Crystal & Method & Result \\
\hline
InSb(111)A/RhF3(0001) heterointerface & r2SCAN+rVV10 with HSE06 band edges & valence band offset ΔEv (positive if lower in RhF3) 1.62 eV; conduction band offset ΔEc (positive if lower in RhF3) -1.50 eV \\
CuAlSe2(103)/K3P(10-10) heterointerface & r2SCAN+rVV10 with HSE06 band edges & valence band offset ΔEv (positive if lower in K3P) -1.16 eV; conduction band offset ΔEc (positive if lower in K3P) 0.273 eV \\
MgAl2O4(110)/BaO(100) heterointerface, lattice match 2 & r2SCAN+rVV10 with HSE06 band edges & valence band offset ΔEv (positive if lower in BaO) -2.52 eV; conduction band offset ΔEc (positive if lower in BaO) 1.52 eV \\
Zn3Mo2O9(101)/PtO2(110) heterointerface, lattice match 2 & r2SCAN+rVV10 with HSE06 band edges & valence band offset ΔEv (positive if lower in PtO2) -0.335 eV; conduction band offset ΔEc (positive if lower in PtO2) 1.96 eV \\
GeSb2Te4(0001)/tetragonal ZrO2(101) heterointerface & r2SCAN+rVV10 with HSE06 band edges & valence band offset ΔEv (positive if lower in ZrO2) 3.54 eV; conduction band offset ΔEc (positive if lower in ZrO2) -1.92 eV \\
AlInAs2(001) [zincblende (100)]/PbF4(001) heterointerface & r2SCAN+rVV10 with HSE06 band edges & valence band offset ΔEv (positive if lower in PbF4) 3.56 eV; conduction band offset ΔEc (positive if lower in PbF4) 1.21 eV \\
Fm-3m Cs2PbCl6(110) on F-43m ZnTe(110) & r2SCAN+rVV10 with HSE06 band edges & valence band offset ΔEv (positive if lower in ZnTe) -2.33 eV; conduction band offset ΔEc (positive if lower in ZnTe) -1.94 eV \\
LiO(10-12)/TiO2(100) [P42/mnm] heterointerface, lattice match 2 & r2SCAN+rVV10 with HSE06 band edges & valence band offset ΔEv (positive if lower in TiO2) 0.792 eV; conduction band offset ΔEc (positive if lower in TiO2) 1.78 eV \\
InAs(110)/Si2CN4(100) heterointerface & r2SCAN+rVV10 with HSE06 band edges & valence band offset ΔEv (positive if lower in Si2CN4) 1.51 eV; conduction band offset ΔEc (positive if lower in Si2CN4) -3.96 eV \\
GeSe(100)/AgCu2PS4(010) heterointerface & r2SCAN+rVV10 with HSE06 band edges & valence band offset ΔEv (positive if lower in AgCu2PS4) 0.945 eV; conduction band offset ΔEc (positive if lower in AgCu2PS4) -0.218 eV \\
B6P(01-12)/hexagonal MoTe2(0001) heterointerface, lattice match 2 & r2SCAN+rVV10 with HSE06 band edges & valence band offset ΔEv (positive if lower in MoTe2) -1.56 eV; conduction band offset ΔEc (positive if lower in MoTe2) 0.431 eV \\
CuGaS2(110)/BaS(100) heterointerface & r2SCAN+rVV10 with HSE06 band edges & valence band offset ΔEv (positive if lower in BaS) 0.909 eV; conduction band offset ΔEc (positive if lower in BaS) 0.0270 eV \\